Simulation summary

| crystal | space group | theory | result |
|---|---|---|---|
| W₂Rh₄Pt₃ intermetallic | C2/m, No. 12 | DFT-r2SCAN | Drude plasma energy ħΩ_p 4.28 eV; root mean square (RMS) electron velocity on the Fermi surface 3.38 ×10⁵ m/s; product of electrical resistivity ρ and carrier mean free path λ 10.1 ×10⁻¹⁶ Ω m²; minimum plasma energy ħω_p 3.16 eV; ωp,max 5.09 eV; electrical resistivity times electron mean free path (ρ·λ) for transport along the best axis 7.39 ×10⁻¹⁶ Ω m² |
| ScCoSi₂ (scandium cobalt silicide) | Immm, No. 71 | DFT-r2SCAN | Drude plasma energy ħΩ_p 2.99 eV; root mean square (RMS) electron velocity on the Fermi surface 3.73 ×10⁵ m/s; product of electrical resistivity ρ and carrier mean free path λ 22.0 ×10⁻¹⁶ Ω m²; minimum plasma energy ħω_p 1.81 eV; ωp,max 4.44 eV; electrical resistivity times electron mean free path (ρ·λ) for transport along the best axis 10.6 ×10⁻¹⁶ Ω m² |
| LiLaTl2 | Fm-3m | DFT-r2SCAN | Drude plasma energy ħΩ_p 4.87 eV; root mean square (RMS) electron velocity on the Fermi surface 8.21 ×10⁵ m/s; product of electrical resistivity ρ and carrier mean free path λ 18.0 ×10⁻¹⁶ Ω m² |
| Nb₃Rh₄Pd intermetallic | Pmma, No. 51 | DFT-r2SCAN | Drude plasma energy ħΩ_p 3.12 eV; root mean square (RMS) electron velocity on the Fermi surface 2.90 ×10⁵ m/s; product of electrical resistivity ρ and carrier mean free path λ 16.2 ×10⁻¹⁶ Ω m²; minimum plasma energy ħω_p 2.56 eV; ωp,max 3.43 eV; electrical resistivity times electron mean free path (ρ·λ) for transport along the best axis 14.0 ×10⁻¹⁶ Ω m² |
| La₃Ni₂Sn₄ intermetallic | C2/m, No. 12 | DFT-r2SCAN | Drude plasma energy ħΩ_p 2.64 eV; root mean square (RMS) electron velocity on the Fermi surface 3.12 ×10⁵ m/s; product of electrical resistivity ρ and carrier mean free path λ 24.3 ×10⁻¹⁶ Ω m²; minimum plasma energy ħω_p 1.74 eV; ωp,max 3.23 eV; electrical resistivity times electron mean free path (ρ·λ) for transport along the best axis 17.7 ×10⁻¹⁶ Ω m² |
| Ca₃Pd₂Ag intermetallic | Cmmm, No. 65 | DFT-r2SCAN | Drude plasma energy ħΩ_p 4.92 eV; root mean square (RMS) electron velocity on the Fermi surface 8.81 ×10⁵ m/s; product of electrical resistivity ρ and carrier mean free path λ 18.8 ×10⁻¹⁶ Ω m²; minimum plasma energy ħω_p 4.78 eV; ωp,max 5.01 eV; electrical resistivity times electron mean free path (ρ·λ) for transport along the best axis 17.3 ×10⁻¹⁶ Ω m² |
| Hf₃TiSb₂P₂ | P3m1, No. 156 | DFT-r2SCAN | Drude plasma energy ħΩ_p 2.37 eV; root mean square (RMS) electron velocity on the Fermi surface 4.00 ×10⁵ m/s; product of electrical resistivity ρ and carrier mean free path λ 39.3 ×10⁻¹⁶ Ω m²; minimum plasma energy ħω_p 2.05 eV; ωp,max 2.51 eV; electrical resistivity times electron mean free path (ρ·λ) for transport along the best axis 34.2 ×10⁻¹⁶ Ω m² |
| La₃Ag₄Sn₂Ge₂ (lanthanum silver tin germanide) | Immm, No. 71 | DFT-r2SCAN | Drude plasma energy ħΩ_p 2.61 eV; root mean square (RMS) electron velocity on the Fermi surface 4.99 ×10⁵ m/s; product of electrical resistivity ρ and carrier mean free path λ 39.0 ×10⁻¹⁶ Ω m²; minimum plasma energy ħω_p 1.92 eV; ωp,max 3.45 eV; electrical resistivity times electron mean free path (ρ·λ) for transport along the best axis 24.5 ×10⁻¹⁶ Ω m² |